DFT results

1. Cs<sub>2</sub>TiCl<sub>4</sub>Br<sub>2</sub> (space group #12): LDA (remark: doubtful: it includes the strain energy of another functional's geometry) heat of formation -1.97 eV atom⁻¹